Simulation summary

## Cu3S4 [P63/m], (21-30) surface
DFT (r2SCAN) results
remark: perhaps lowered by a distortion
surface energy: 0.0 J/m2

## Ga3AsSe3 [Cm], (20-1) surface
r2SCAN+rVV10 results
remark: may be polar
surface energy: 0.6 J/m2

## ScIn3O6 [R3], (10-14) surface
DFT (r2SCAN) results
surface energy: 1.5 J/m2

## Ba8Hf3Ta4O24 [I4/mmm], (110) surface
DFT (r2SCAN) results
surface energy: 1.2 J/m2

## InGa3Se5 [I2_12_12_1], (010) surface
r2SCAN+rVV10 results
surface energy: 0.3 J/m2

## Cs2ZnSnS4 [Fddd], (012) surface
r2SCAN+rVV10 results
surface energy: 0.2 J/m2

## Zn23PdO24 [C2/m], (201) surface
DFT (r2SCAN) results
surface energy: 0.9 J/m2

## Be11Al2Si11P24 [C2], (111) surface
DFT (r2SCAN) results
surface energy: 1.3 J/m2

## SrLaZnNbO6 [P21], (100) surface
DFT (r2SCAN) results
surface energy: 1.1 J/m2

## CuInHfSe3 [Cmcm], (010) surface, another cut of the same face
r2SCAN+rVV10 results
remark: may be polar
surface energy: 0.5 J/m2

## Mg2Cd2TeS3 [Pmn21], (210) surface
r2SCAN+rVV10 results
surface energy: 0.5 J/m2

## β-NaFeO2-type magnesium silicon nitride, (120) surface
DFT (LDA) results
surface energy: 2.4 J/m2

## AlTaO4 [P3121], (01-12) surface
DFT (r2SCAN) results
surface energy: 0.9 J/m2

## LiCu3 [Pm-3m], (221) surface
DFT (r2SCAN) results
surface energy: 1.4 J/m2

## Li2TlMgSbSe4 [P63mc], (10-14) surface
r2SCAN+rVV10 results
remark: perhaps lowered by a distortion
surface energy: 0.5 J/m2

## BiNbO4 (bismuth niobate) [Pnna], (001) surface
DFT (r2SCAN) results
surface energy: 0.8 J/m2

## Ca2BeZn3P4 [P2_1/m], (101) surface
DFT (r2SCAN) results
surface energy: 0.7 J/m2

## BaPb2TeSe2 [P-3m1], (12-32) surface
r2SCAN+rVV10 results
surface energy: 0.5 J/m2

## Al2CS [C222], (131) surface
DFT (r2SCAN) results
surface energy: 1.5 J/m2

## Bi13O20 [P23], (110) surface
DFT (r2SCAN) results
remark: perhaps lowered by a distortion
surface energy: 0.5 J/m2

## Ni5Si4 [P2_1/m], (10-1) surface, NM calculation
DFT (r2SCAN) results
surface energy: 1.9 J/m2

## GaAl3Sb3As [Pmn2_1], (120) surface
r2SCAN+rVV10 results
surface energy: 0.7 J/m2

## Ba2Pt3Ag8Cd6 [R-3m], (21-31) surface
DFT (r2SCAN) results
surface energy: 0.8 J/m2

## RuOsP [Pnma], (210) surface
DFT (r2SCAN) results
surface energy: 1.8 J/m2